Computed values

Formula  Symmetry  Case  Functional  Result
Br4Cl2MnTl2(101) surface  I4/mmm  11.4 Å thick  HISS  largest local magnetic moment (spin contribution) 3.551 μB
SiTi2(100) surface  I4/mcm  15.2 Å thick  PET-MAD-S 1.6 (machine-learned potential)  surface formation energy 2.9 J m-2
Ti2Ni-type Hf2Rh  -  tantalum atom occupying a hafnium lattice site (6-fold site), sublattice concentration 1/16  DFT-PBEsol  energy of substitution 0.6 eV
FeSSe(001) surface  P213  8.3 Å thick  hybrid DFT (HSE06)  surface formation energy 0.9 J m-2
InCoF6  R-3  -  PBEsol+DMFT  largest screened d-shell local moment in the paramagnetic phase 3.815 μB; max. d-shell μ_inst 3.837 μB
ClCsF2  C2/m  -  hybrid DFT (HSE06)  calculated widest gap in the density of states around E_F 5.574 eV; calculated highest occupied to lowest unoccupied eigenvalue gap 5.574 eV
Ge2NiPtTi2  P-4m2  -  CAM-B3LYP  calculated widest gap in the density of states around E_F 2.939 eV; calculated highest occupied to lowest unoccupied eigenvalue gap 2.939 eV
copper germanium telluride (Cu2GeTe3)  Cm  tin atom occupying a germanium lattice site, sublattice concentration 1/5  DFT-PBEsol  DOS within ~0.4 eV of E_F 0.237 states/eV per atom
BaSi2  P4332  Ti substituting for Ba, 1 in 8  SOGGA11  total spin moment m_s of the cell 2 μB; largest local magnetic moment (spin contribution) 1.210 μB
ordered Hf0.5Ti0.5Al1.875Ga0.125  Imm2  near pair  DFT (r2SCAN)  DOS within ~0.4 eV of E_F 0.368 states/eV per atom; pair binding energy (negative = bound) 0.038 eV
KAt  Fm-3m  (110) surface, 12.7 Å film  hybrid DFT (HSE06)  calculated band gap 3.6 eV
Co3Zn  P4/mmm  (110) surface, 7.1 Å film  hybrid DFT (HSE06)  electron work function 4.2 eV